Calculated properties

compound, case, functional, remark, result
"bare θ-TaN(0001), ending in Ta", "ordered monolayer of the carboxylic acid C13H26O2 (R-COOH → RCOO* + ½ H2, R = dodecyl), Γ = 5.38 molecules nm⁻², 2/cell", rev-vdW-DF2, "a carboxylate has bent over, and binds through its carbon too", number of gauche defects in the chains 0 per cell; average number of molecule–surface bonds 3.5 per molecule; average length of the bonds between the molecule's oxygen and surface tantalum 2.03 Å; average length of the bonds between the molecule's carbon and surface tantalum 2.45 Å
clean Rh(111), "ordered monolayer of the phosphonic acid C11H25O3P (R-PO(OH)2 → RPO3H* + ½ H2, R = undecyl), Γ = 4.02 molecules nm⁻², 1/cell", rev-vdW-DF2, -, number of gauche defects in the chains 0 per cell; average number of molecule–surface bonds 2 per molecule; average length of the bonds between the molecule's oxygen and surface rhodium 2.12 Å
clean Cu(100), "ordered monolayer of the phosphonic acid C11H23O3P (R-PO(OH)2 → RPO3H* + ½ H2, R = undec-10-enyl), Γ = 5.26 molecules nm⁻², 2/cell", rev-vdW-DF2, "a proton has passed between the heads, so the equation gives their average form", number of gauche defects in the chains 0 per cell; average number of molecule–surface bonds 2.5 per molecule; average length of the bonds between the molecule's oxygen and surface copper 2.03 Å
pristine (10-10) face of GaN, "ordered monolayer of the alcohol C8H18O (R-OH → RO* + H*, R = octyl, H* on a surface anion), Γ = 2.43 molecules nm⁻², 2/cell", rev-vdW-DF2, -, number of gauche defects in the chains 0 per cell; average number of molecule–surface bonds 1 per molecule; average length of the bonds between the molecule's oxygen and surface gallium 1.83 Å
pristine (110) face of NiAl, "ordered monolayer of the thiol C11H22S (R-SH → RS* + ½ H2, R = undec-10-enyl), Γ = 4.33 molecules nm⁻², 1/cell", rev-vdW-DF2, -, number of gauche defects in the chains 0 per cell; average number of molecule–surface bonds 2 per molecule; molecule–substrate bond length d(S–Ni) 2.27 Å; molecule–substrate bond length d(S–Al) 2.36 Å
clean β-Ga2O3(010) slab, "ordered monolayer of the carboxylic acid C11H5F17O2 (R-COOH → RCOO* + H*, R = 1H,1H,2H,2H-perfluorodecyl, H* on a surface anion), Γ = 1.46 molecules nm⁻², 1/cell", rev-vdW-DF2, -, number of gauche defects in the chains 0 per cell; average number of molecule–surface bonds 2 per molecule; average length of the bonds between the molecule's oxygen and surface gallium 1.94 Å
clean Ni(111), "ordered monolayer of the phosphonic acid C8H19O3P (R-PO(OH)2 → RPO3* + H2, R = octyl), Γ = 4.81 molecules nm⁻², 1/cell", rev-vdW-DF2, -, number of gauche defects in the chains 0 per cell; average number of molecule–surface bonds 4 per molecule; average length of the bonds between the molecule's oxygen and surface nickel 1.99 Å
clean Pd(111), "ordered monolayer of the amine C8H19N (R-NH2 → RNH2*, R = octyl), Γ = 4.36 molecules nm⁻², 2/cell", rev-vdW-DF2, r2SCAN+rVV10's magnetism here may be an artefact, number of gauche defects in the chains 0 per cell; average number of molecule–surface bonds 1 per molecule; average length of the bonds between the molecule's nitrogen and surface palladium 2.18 Å
clean Ta(110), "ordered monolayer of the alcohol C10H5F17O (R-OH → RO* + ½ H2, R = 1H,1H,2H,2H-perfluorodecyl), Γ = 2.61 molecules nm⁻², 1/cell", rev-vdW-DF2, -, number of gauche defects in the chains 0 per cell; average number of molecule–surface bonds 3 per molecule; average length of the bonds between the molecule's oxygen and surface tantalum 2.23 Å
"4H-SiC(0001), with one OH on each top Si atom", "ordered monolayer of the aminosilane C12H29NSi (O-H* + R-SiMe2(NMe2) → O-SiMe2R* + HNMe2, R = octyl), 2.04 molecules per nm², 1 per cell", rev-vdW-DF2, on the hexagonally stacked one of this polytype's two terraces, number of gauche defects in the chains 0 per cell; average number of molecule–surface bonds 1 per molecule; molecule–substrate bond length d(Si–O) 1.68 Å
bare Ag(111), "ordered monolayer of the amine C12H27N (R-NH2 → RNH2*, R = dodecyl), 5.56 molecules per nm², 2 per cell", rev-vdW-DF2, not every molecule is bonded to the surface, number of gauche defects in the chains 0 per cell; average number of molecule–surface bonds 0.5 per molecule; molecule–substrate bond length d(N–Ag) 2.40 Å
β-Si3N4(0001) with surface densities of 6.0 nm⁻² for OH and 6.0 nm⁻² for NH, "ordered monolayer of the silanetriol C11H24O3Si (O-H* + R-Si(OH)3 → O-Si(OH)2R* + H2O, R = undec-10-enyl), Γ = 4 molecules nm⁻², 2/cell", rev-vdW-DF2, the silanes aren't cross-linked, number of gauche defects in the chains 0 per cell; average number of molecule–surface bonds 1 per molecule; average length of the bonds between the molecule's silicon and surface oxygen 1.65 Å
bare monoclinic ZrO2(-111), "ordered monolayer of the carboxylic acid C12H25NO2 (R-COOH → RCOO* + H*, R = 11-aminoundecyl, H* on a surface anion), 2.25 molecules per nm², 1 per cell", rev-vdW-DF2, -, number of gauche defects in the chains 0 per cell; average number of molecule–surface bonds 2 per molecule; average length of the bonds between the molecule's oxygen and surface zirconium 2.25 Å